Simulation summary

Gd-substituted polar orthorhombic Hf₀.₅Zr₀.₅O₂ with Gd on 6.25% of cation sites and 1.56% of the O sites vacant to compensate it ((001) film at -2% biaxial strain, one quasi-random Hf15Zr15Gd2O63 cell) was studied in PBEsol (remark: not checked against measurements), where its unit-cell parameter a equals 5.154 Å, its b equals 4.951 Å and its c-axis lattice constant equals 5.160 Å.
GaN:Zn (P6₃mc) with [Zn] = 6.1×10²⁰ cm⁻³ (1.39% of Ga sites) (periodic array of neutral dopants, at the undoped r2SCAN lattice, no spin-orbit coupling) was studied in r²SCAN (remark: not checked against measurements), where its depth of the Fermi level below the VBM equals 0.075 eV and its energy difference between the conduction band edge and the Fermi level (Ec − EF) equals 2.340 eV.
Substitutional tellurium in diamond cubic Si (in its lowest form at each charge) was studied in HSE06, where its principal value of the isotropic elastic dipole tensor, P, for q = +2 and EF = E_VBM (positive = expansive) equals 8.2 eV.
Within PBE0-D3(BJ), the gas-phase reaction WMeF5 → WF5 + Me is found to have a d(W-C) to the leaving ligand in the reactant of 2.106 Å, an overall Wiberg-Mayer bond order between the leaving ligand and the rest of the complex of 0.91, a relaxed force constant of the dissociating bond of 235 N/m, a q_Bader(leaving ligand) in the reactant of -0.23 e and a vertical bond dissociation energy, electronic energy only of 302 kJ/mol.
The reaction Ru(EtCp)* + H2 → RuH* + EtCpH on amorphous Si3N4 with 4.3 NH2 and 4.3 NH per nm², carrying the product of N-H* + Ru(EtCp)2 → N-Ru(EtCp)* + EtCpH (1.16 nm² cell) was studied in HSE06-D3(BJ)//r2SCAN+rVV10 (remark: not checked against measurements; a structure isn't fully relaxed; its edge-sharing tetrahedra may be unusually reactive; one patch of a glass that a learned potential made; the precursor's own reaction is doubtful; the slab has a lower form), where its reaction energy from the separated reactants to the adsorbed products equals 0.67 eV and its reaction energy for desorption of the gaseous product equals 2.42 eV.
A chromium atom occupying a gallium lattice site in monoclinic InGaZnO₄ (P2/m) (Ga and Zn ordered in rows, charge +1, spin 1, about Cs symmetry, nucleus: In with 6 O at 2.14 to 2.23 Å, 3.61 Å from the atom with the most spin, mean of 2 alike) was studied in r2SCAN on HSE06 geometries, where its spin-up minus spin-down electron count in the atom's Voronoi cell equals 0.003 electrons.
cubic NbN (Fm3̄m) (in tension along [111], other stresses relaxed) was studied in r²SCAN (remark: in r2SCAN the structure is unstable, or nearly so, even before it's strained), where its d(Nb–N) of the most stretched bond at tensile strain ε = 0% equals 2.206 Å, its d(Nb–N) of the most stretched bond at tensile strain ε = 1% equals 2.207 Å, its d(Nb–N) of the most stretched bond at tensile strain ε = 2.5% equals 2.210 Å, its d(Nb–N) of the most stretched bond at tensile strain ε = 5% equals 2.216 Å, its d(Nb–N) of the most stretched bond at tensile strain ε = 7.5% equals 2.222 Å and its d(Nb–N) of the most stretched bond at tensile strain ε = 10% equals 2.230 Å.
Within HSE06 on r2SCAN geometries, a Zn atom (bonded to 5 O at 1.96 to 2.29 Å) in amorphous oxide of In and Zn in the atomic ratio 1:3 (defect-free, quenched sample 2) (remark: such values missed their lab check; a learned potential made the glass) is found to have a ⁶⁷Zn quadrupole coupling constant (C_Q) of -17.8 MHz.
The reaction Ru(tmm)(CO)3 → Ru(tmm)(CO)2* + CO* (Ru(tmm)(CO)3 = tricarbonyl(trimethylenemethane)ruthenium) at a full inhibitor layer of 3-hexyne (bound by hexyne → C6H9* + ½ H2; 3.2 per nm²) on clean (0001) facet of Ru (1.57 nm² cell) was studied in r2SCAN+rVV10 (remark: not checked against measurements), where its ΔETS (vs. separated reactants) equals 1.54 eV, its Ea from the adsorbed state equals 1.99 eV, its ΔETS, inhibited minus uninhibited surface, each at its best site equals 5.48 eV and its reaction energy from the separated reactants to the adsorbed products equals -0.48 eV.
the gas-phase dissociation IrCp(CO)(N2)⁻ (in loosely held pieces) → IrCp(N2)⁻ + CO was studied in ωB97M-V//ωB97X-D3(BJ) (remark: not checked against measurements), where its energy of dissociation at 0 K equals 1.84 eV.
SiMe3(NHSiMe3) adsorbed on bare β-Mo2N(001) (coverage 0.69 per nm², reacted: split into Si2C5H16N (on Mo) and CH3 (on Mo), 1 Si-C bond opened) was studied in vdW-DF2 (remark: the same calculation in r2SCAN+rVV10 missed its lab check; the surface is metastable, as it has a lower form; other products may be lower), where its reaction energy for chemisorption from the gas, with reaction at the surface (negative = exothermic) equals -0.49 eV.
the ionizing collision of an electron with a free AsHBr₂ molecule producing AsBr₂ + H⁺ + 2e was studied in CCSD(T)//ωB97X-D3(BJ) (remark: not checked against measurements), where its thermochemical onset at 0 K equals 16.36 eV.
monolayer NbOCl₂ in the NbOI₂ structure (at +2% biaxial strain, relaxed from a polar start) was studied in PBEsol (remark: not checked against measurements), where its lattice constant along the metal-oxygen chain axis equals 3.946 Å, its lattice constant along the halogen-bridged axis equals 6.783 Å, its thickness from atomic positions (z_max − z_min) equals 3.83 Å, its metal dimerization (long minus short metal-metal distance across the halogen bridges) equals 0.848 Å, its in-plane P_2D equals 198 pC/m and its effective charge per metal atom averaged over the polar displacement equals 9.3 e.
Within rev-vdW-DF2//r2SCAN+rVV10, (tert-butyl)(dimethylamino)dimethylsilane adsorbed on methylated amorphous SiO2 (a model of SiOCH), with 2.8 Si-CH3 and 1.4 OH per nm² (1.45 nm² cell) (remark: not checked against measurements; one patch of a glass that a learned potential made; the slab may have a lower form) is found to have an E_ads of the molecule (negative = bound) of -0.81 eV.
Within PBEsol, tetragonal Ca₅Ge₃ (I4/mcm) (r2SCAN structure) (remark: the structure isn't fully relaxed) is found to have a G/A (ballistic) across (001) of 0.0701 ×10¹⁵ S/m², a G/A (ballistic) across (100) of 0.0667 ×10¹⁵ S/m², a G/A (ballistic) across (110) of 0.0703 ×10¹⁵ S/m², a G/A (ballistic) across (101) of 0.0690 ×10¹⁵ S/m² and a G/A (ballistic) across (111) of 0.0703 ×10¹⁵ S/m².
A carbon atom occupying an aluminum lattice site in monoclinic ordered In₀.₁₂₅Al₀.₈₇₅N (Cm) (an ordered alloy, on the 4b site with 4 N neighbours at a mean 1.89 Å) was studied in r2SCAN with HSE06 band edges (remark: this method missed its lab check on levels), where its zero-phonon line (ZPL) for hole capture at q = 0 equals 3.30 eV, its Franck–Condon relaxation energy on hole trapping by the 0 charge state equals 0.68 eV, its mean phonon energy of the q → q + 1 hole-capture transition with q = 0 equals 96 meV, its lower-bound estimate of the Huang–Rhys parameter S for hole trapping in charge state 0 equals 7.1, its classical nonradiative hole-trapping barrier (defect charge 0 before capture) equals 2.50 eV and its emission linewidth at room temperature for hole capture by the 0 charge state equals 0.62 eV.
Si–N bond cleavage in Si(OH)₃-NHBH₂ (a cluster model of SiBN) by HF in aqueous solution (3 further explicit waters, etchant at 1 mol/L, associative path) was studied in LC-ωPBE-D3(BJ)/SMD//B3LYP-D4 (remark: this method missed its lab check; ωB97M-V's Si-N barriers are far below those from measured etch rates), where its ΔG‡(25 °C, largest rise from reactants or any earlier minimum) equals 73.1 kJ/mol and its per-bond log10 TST rate (rate in s⁻¹) for 1 M etchant at T = 25 °C equals 0.0.
Within RPBE//r2SCAN+rVV10, the etch step (*Ge)GeF3 + HF(g) → *GeH + GeF4(g) (HF breaking the last Ge-Ge back bond; once the site has reacted with 2 HF) on H-covered Ge(111) with one adatom bound to each topmost Ge (1.25 nm² cell) (remark: not checked against measurements) is found to have an E_ads of the reactant (negative if bound) of -0.13 eV and a reaction energy ΔE at the most favourable site found (isolated reactants to isolated products) of -0.22 eV.
The reaction AsH2C(CH3)3(g) → AsHC(CH3)3* + H* (dissociative adsorption) at the two atoms of one dimer (bare Ge and bare Ge) on adsorbate-free Si(001)-(2×1) (2.36 nm² cell) was studied in transition-state theory on rev-vdW-DF2//r2SCAN+rVV10 (remark: r2SCAN+rVV10 missed its lab check on barriers), where its log10 of the rate constant in s⁻¹ from the adsorbed state at 400 °C equals 7.4, its log10 of the rate constant in s⁻¹ from the adsorbed state at 600 °C equals 8.7, its log10 of the rate constant in s⁻¹ from the adsorbed state at 800 °C equals 9.4 and its log10 of the rate constant in s⁻¹ from the adsorbed state at 1000 °C equals 10.0.
Al3Ni (Pnma) ((110) top surface, current along [001], single crystal with fully diffuse surfaces) was studied in r2SCAN + a Boltzmann size-effect model (remark: not checked against measurements; its bulk resistivity comes from a calculation that missed its lab check), where its resistivity of a 5 nm wide square wire at 295 K equals 40.9 micro-ohm cm, its resistivity of a 10 nm wide square wire at 295 K equals 28.5 micro-ohm cm and its resistivity of a 20 nm wide square wire at 295 K equals 21.8 micro-ohm cm.
Within PBEsol ΔSCF on r2SCAN+rVV10 geometries, a C atom (bonded to 3 H and O) of intact adsorbed MeOH on hydroxylated wurtzite ZnO(0001) (5.6 bridging OH/nm²) (coverage 0.92 per nm²) (remark: not checked against measurements; the slab has an unscreened polarization field; a bond of the surface opens) is found to have a C 1s XPS chemical shift from C bound to 3 H and one O in gaseous methanol of -2.36 eV.
Within transition-state theory on ωB97M-V//r2SCAN+rVV10, the reaction SiH3Me → SiH2Me* + H* (SiH3Me = methylsilane) on amorphous HfO₂ with 6.7 OH/nm² (1.19 nm² cell, gas at 10 Pa) (remark: r2SCAN+rVV10 missed its lab check on sticking probabilities; one patch of a glass that a learned potential made; with estimated vibrations) is found to have a decadic logarithm of the rate coefficient in s⁻¹ for reaction out of the adsorbed state at 250 °C of 3.5.
Within HSE06 on r2SCAN geometries, an O atom (bonded to 2 In and 2 Ga; 3.58 Å from the defect) at an O vacancy holding two H (charge +2; as one H on metal and a hydroxyl; the missing O was bonded to 1 In and 3 Ga; nearest metals Ga at 1.9 Å, Ga at 2.2 Å, Ga at 2.3 Å, In at 2.5 Å and Ga at 3.6 Å) in amorphous In-Ga oxide (In:Ga = 1:5) (remark: such values missed their lab check; a learned potential made the glass) is found to have an electric quadrupole coupling constant C_Q of the O-17 nucleus of -2.79 MHz.
Within rev-vdW-DF2, the reaction CH3CHCHC* → CH3CCHC* + H* on Ni/Si-terminated NiSi(010) (axes b < a < c) is found to have a carbon-hydrogen distance in the activated complex (bond being broken) of 1.74 Å, a magnitude of the imaginary frequency at the transition state in the rigid-slab approximation of 772 cm⁻¹, a net QTAIM charge on the adsorbate in the transition state of -2.12 e and a ZPVE correction to the forward barrier height of -0.16 eV.